Simulation summary

Within HSE06+D3, trigonal InGa7Te3Se5 (P3m1, trigonal) (-3% (0001) biaxial strain) is found to have a lattice constant a of 3.790 Å, a lattice constant c of 34.04 Å, a density of 5.413 g/cm³, a mean distance to the nearest neighbour of 2.500 Å, a shortest distance from Se to its first shell of neighbours of 2.467 Å and a longest distance from Se to its first shell of neighbours of 2.470 Å.

Within HSE06+D3, orthorhombic C2N2Te (Cmce, orthorhombic) is found to have a lattice constant a of 9.098 Å, a lattice constant b of 7.222 Å, a lattice constant c of 13.89 Å, a density of 2.614 g/cm³ and a mean distance to the nearest neighbour of 1.342 Å.